Simulation summary

| formula | case | functional | remark | log10 of the diffusivity's Arrhenius prefactor in cm²/s (charge +1, 100 to 400 °C) |
|---|---|---|---|---|
| interstitial H in amorphous In2O3 | 180-atom sample no. 3 | HSE06 + transition-state theory with r2SCAN prefactors | a learned potential made the glass; the activation energy is too high, to judge by measurements | -1.8 |